Simulation summary

Formula  Symmetry  Theory  Remark  Result
Nb5In2  #12  DFT-r2SCAN  -  mean Bader charge (Nb) 0.24 e; mean Bader charge (In) -0.60 e
Y3Cu3Al8  #71  DFT-r2SCAN  metallic, and in good metals electrons carry most of the heat  bulk over shear modulus 1.50; longitudinal sound speed 6.15 km/s; transverse sound speed 3.65 km/s; mean sound speed 4.04 km/s; Debye temperature 459 K; minimum lattice thermal conductivity 1.1 W/(m K)
CrSe3  #14  r2SCAN+rVV10 shifted to the HSE06 gap  -  refractive index at 589 nm (nearly perpendicular to the bc plane) 3.25; refractive index at 589 nm (along b) 4.19; refractive index at 589 nm (at 3° from c) 4.49
CuFeF5  #2  r2SCAN+U shifted to the HSE06 gap  -  onset of direct absorption at 1 per μm 5.40 eV; calculated onset above band gap 0.37 eV; onset of direct absorption at 10 per μm 5.73 eV; direct absorption at 589 nm 0.00 per μm; efficiency of an ideal solar cell 0.5 μm thick by direct absorption 0.0 %
Ra3MnO5  #140  DFT-HSE06  -  calculated band gap 2.69 eV
Fr2MnCl4  I4/mmm  r2SCAN+U+rVV10 shifted to the HSE06 gap  -  refractive index at long wavelengths 1.73; electronic permittivity 2.99; refractive index at 589 nm 1.75; birefringence at long wavelengths 0.000; birefringence at 589 nm 0.001; Abbe number 42
RbCoMoCl6  #5  r2SCAN+U+rVV10  -  field gradient Vzz (Rb) -3.97 ×10²¹ V/m²; field gradient's asymmetry (Rb) 0.01; quadrupole coupling size (Rb) 12.8 MHz; highest NQR line (Rb) 6.40 MHz; field gradient Vzz (Co) 8.31 ×10²¹ V/m²; field gradient's asymmetry (Co) 0.08
K2LiVCl6  #225  r2SCAN+U  -  mean electron effective mass 12.00 electron masses
Rb2Hg2SnBr8  #12  r2SCAN+rVV10  -  calculated least direct gap with spin-orbit coupling 1.84 eV
AuZn3  #59  DFT-r2SCAN  -  reflectance (450 nm) 71 %; reflectance (550 nm) 65 %; reflectance (633 nm) 63 %; reflectance (650 nm) 63 %
C10H19NO6  P1  r2SCAN with spin–orbit coupling  -  valence spin splitting 0.00 meV; conduction spin splitting 0.00 meV
Cs3SnPSe7  #2  r2SCAN+rVV10  -  field gradient Vzz (Sn) 11.9 ×10²¹ V/m²; field gradient's asymmetry (Sn) 1; field gradient Vzz (P) 2.95 ×10²¹ V/m²; field gradient's asymmetry (P) 0.46